Calculated properties

| crystal | symmetry | system | functional | remark | density of electronic states g(E) within roughly 0.4 eV on either side of the Fermi level [states/eV per atom] |
|---|---|---|---|---|---|
| La4 O1 | R-3m | S_O, 1 in 7 | DFT-PBEsol | - | 1.099 |
| Bi4 In1 Se7 | P-3m1 | V_Bi (q = 0) (site 1 of 2), 36-atom cell | rVV10 | doubtful: the average over energy may be far from the value at the Fermi level itself, and can even change the other way | 0.193 |
| Pd3 Se2 Tl2 | R-3m | - | DFT-PBEsol | - | 0.502 |
| Co1 Hf3 Si3 | C2/m | Sb_Si (next to 3 Co, 5 Hf and 1 Si), 16.7% Sb | DFT-r2SCAN | doubtful: the average over energy may be far from the value at the Fermi level itself, and can even change the other way | 0.445 |
| Ag2 Al1 Cu1 | C2/m | - | vdW-DF3-opt2 | - | 0.311 |
| Hf1 Re8 Zr3 | P3m1 | - | AM05 | - | 0.924 |
| Pd3 Pt1 | P-6m2 | Ga_Pt, 1 in 9 | HSE12s | - | 1.138 |
| Au1 P1 Sr1 | I-4m2 | O_i (q = 0), 30-atom cell | vdW-DF2 | - | 0.180 |
| Ni1 Zn6 | Cmcm | V_Zn (q = 0) (next to 2 Ni and 7 Zn), 28-atom cell | GAM | - | 0.314 |
| Pd1 Se1 Te1 | P2_1/m | V_Se (q = 0), 48-atom cell | DFT-r2SCAN | - | 0.423 |
| Nb2 Sn1 | I4/mmm | - | DFT-r2SCAN | - | 0.490 |
| In2Al4N3P3 | Cm | Se substituting for P (next to 2 Al and 2 In), 16.7% Se | r2SCAN+D4 | - | 0.134 |